Relaxed structures from a DFT study of the reaction Ru(CH2CHCHCH2)(PhEt)* + O* → Ru(CH2CHCCH2)(PhEt)* + OH* on Ru(10-15) precovered with 5.9 O per nm²

They can include metastable forms and reference structures, such as a clean host or a free molecule. Learned potentials proposed many of the starting structures, and made any amorphous part.

A slab (O10Ru100), relaxed in rev-vdW-DF2 with the first 50 atoms held:
110
Lattice="14.2115 0 0 -6.4626 11.9131 0 0 0 25" pbc="T T F"
Ru 7.378 0.919 6
Ru 6.086 3.301 6
Ru 4.793 5.684 6
Ru 3.501 8.067 6
Ru 2.208 10.449 6
Ru 0.273 0.148 6.134
Ru -1.02 2.53 6.134
Ru -2.312 4.913 6.134
Ru -3.605 7.296 6.134
Ru -4.897 9.678 6.134
Ru 4.793 1.058 6.803
Ru 3.501 3.441 6.803
Ru 2.208 5.824 6.803
Ru 0.916 8.206 6.803
Ru -0.377 10.589 6.803
Ru 11.899 0.287 6.937
Ru 10.607 2.67 6.937
Ru 9.314 5.053 6.937
Ru 8.022 7.435 6.937
Ru 6.729 9.818 6.937
Ru 2.208 1.198 7.607
Ru 0.916 3.581 7.607
Ru -0.377 5.963 7.607
Ru -1.669 8.346 7.607
Ru -2.962 10.729 7.607
Ru 9.314 0.427 7.741
Ru 8.022 2.81 7.741
Ru 6.729 5.192 7.741
Ru 5.437 7.575 7.741
Ru 4.144 9.957 7.741
Ru -0.377 1.338 8.411
Ru -1.669 3.72 8.411
Ru -2.962 6.103 8.411
Ru -4.254 8.485 8.411
Ru -5.547 10.868 8.411
Ru 6.729 0.567 8.544
Ru 5.437 2.949 8.544
Ru 4.144 5.332 8.544
Ru 2.852 7.714 8.544
Ru 1.559 10.097 8.544
Ru 11.25 1.477 9.214
Ru 9.957 3.86 9.214
Ru 8.665 6.242 9.214
Ru 7.372 8.625 9.214
Ru 6.08 11.008 9.214
Ru 4.144 0.706 9.348
Ru 2.852 3.089 9.348
Ru 1.559 5.471 9.348
Ru 0.267 7.854 9.348
Ru -1.026 10.237 9.348
Ru 8.693 1.627 10.002
Ru 7.381 4.003 10.004
Ru 6.098 6.398 10.019
Ru 4.777 8.765 9.99
Ru 3.497 11.145 9.998
Ru 1.55 0.825 10.103
Ru 0.271 3.238 10.124
Ru -1.028 5.622 10.138
Ru -2.332 7.982 10.091
Ru -3.606 10.389 10.158
Ru 6.067 1.756 10.8
Ru 4.765 4.12 10.821
Ru 3.479 6.516 10.813
Ru 2.16 8.885 10.838
Ru 0.891 11.282 10.804
Ru 13.187 0.988 10.937
Ru 11.887 3.341 10.937
Ru 10.593 5.737 10.928
Ru 9.291 8.138 10.918
Ru 8.014 10.526 10.923
Ru 3.507 1.917 11.628
Ru 2.192 4.304 11.614
Ru 0.921 6.639 11.62
Ru -0.369 9.033 11.644
Ru 9.286 3.489 11.73
Ru 7.974 5.872 11.749
Ru -1.668 11.438 11.655
Ru 10.583 1.161 11.76
Ru 6.758 8.234 11.764
Ru 5.452 10.676 11.805
Ru -0.422 4.399 12.339
Ru 0.819 2.108 12.389
Ru 6.736 3.709 12.445
Ru -1.741 6.675 12.41
Ru -3.03 9.167 12.372
Ru 7.946 1.276 12.535
Ru 5.427 5.974 12.463
Ru 4.088 8.361 12.509
Ru 2.817 10.784 12.491
Ru -4.257 11.479 12.468
Ru 12.634 2.21 13.105
Ru 11.281 4.572 13.086
Ru 9.857 6.927 13.085
O 2.442 1.405 13.24
O 5.751 9.192 13.213
Ru 8.748 9.262 13.15
O 4.396 11.716 13.23
Ru 7.399 11.783 13.165
Ru 5.575 1.414 13.322
O -1.438 8.421 13.268
Ru 0.336 11.072 13.317
Ru 4.219 3.852 13.361
Ru 2.906 6.208 13.351
Ru 1.652 8.605 13.382
O -5.317 10.969 14.166
O 7.231 0.843 14.385
O 4.797 2.527 14.629
O 0.831 9.802 14.635
O 3.441 4.963 14.706
O 2.126 7.334 14.711
